Calculated properties

Within LAK, a neutral Sn interstitial in hexagonal Pt2CdSn (P-6m2) (32-site supercell) is found to have a D(E) averaged from about 0.4 eV below to about 0.4 eV above EF of 0.337 states/eV per atom.
Within AM05, an Ag substitutional in face-centered cubic Pt (1-in-27 replacement) is found to have a D(E) averaged from about 0.4 eV below to about 0.4 eV above EF of 1.492 states/eV per atom.
Pt substituting for Ni in CoNiSi4 (R-3m) (1 in 4) was studied in DFT-PBEsol, where its D(E) averaged from about 0.4 eV below to about 0.4 eV above EF equals 0.202 states/eV per atom.
Within rVV10, a Zr substitutional on La in tetragonal LaPd2Ge2 (I4/mmm) (1-in-5 replacement) is found to have a D(E) averaged from about 0.4 eV below to about 0.4 eV above EF of 0.553 states/eV per atom.